When Y2AlCrO6 (0 1 0) (P21/c, #14) (outermost layer 2 O, subsurface Y) is calculated with r²SCAN+U, the occupied surface-state level above the bulk VBM is 0.30 eV, the energy of the lowest unoccupied surface state below the CBM is 1.10 eV and the tensile surface stress τ averaged over in-plane directions is 1.0 N/m. When Zr migration by the vacancy mechanism in GeO2 (P42/mnm) (rutile, on Ge's site, paired with a vacancy of Ge, charge -4) is calculated with r2SCAN meta-GGA, the energy barrier for migration along [1 1 0] is 3.17 eV, the energy of the highest-lying transition state in which the impurity atom moves is 3.12 eV and the 3D migration energy Em (upper bound) is 3.25 eV. When Al on Zr's site in Mg6ZrO8 (Fm-3m) is calculated with r²SCAN with HSE06 band edges (remark: further charges may be stable; The perfect crystal gains by a distortion that a defect or a carrier set off in another calculation, so it is probably unstable at 0 K, and these numbers are for the undistorted form; Its formation energy is below zero at every Fermi level, so either the crystal takes up this defect in bulk, or a competing phase that would limit it isn't listed), the (0/-) defect level above the top of the valence band is 1.48 eV and the (0/-) defect level below the bottom of the conduction band is 4.73 eV. We ran HSE06 hybrid DFT on V_As in Ba3Al3As5 (R-3c, #167) (Wyckoff position 18e at (0.63, 0, 0.25)) (remark: further charges may be stable) and found that its (3+/+) defect level above the top of the valence band is 0.07 eV, its (3+/+) defect level below the bottom of the conduction band is 1.87 eV, its (+/0) defect level above the top of the valence band is 1.43 eV, its (+/0) defect level below the bottom of the conduction band is 0.52 eV, its (0/-) defect level above the top of the valence band is 1.53 eV and its (0/-) defect level below the bottom of the conduction band is 0.42 eV. When double perovskite Sr2MgOsO6 is calculated with r2SCAN meta-GGA, the volume per atom is 12.2 Å^3/atom. We ran r2SCAN meta-GGA on the (10-11) surface of Mg2CdO3 (P-3m1) (ending in half a plane of Cd over O, from the bulk band edges) and found that its ionisation energy is 5.10 eV. When the (01-11) surface of Ba3SrTa2O9 (P-3m1) (ending in Ba over O, from the bulk band edges) is calculated with HSE06 hybrid DFT, the ionisation energy is 4.78 eV. When a random solid solution of Ta2V0.5Mg0.5O6 (P42/mnm, #136) is calculated with r²SCAN+U, the volume per atom is 11.5 Å^3/atom.